First-principles data

We ran CHGNet 0.3.0 (machine-learned potential) on MnTi2O4 [Fd-3m] (+0.5% uniaxial strain along [110]) and found that its energy relative to the unstrained structure is 0.007 meV per atom and its uniaxial normal stress (compression negative) is 0.094 GPa.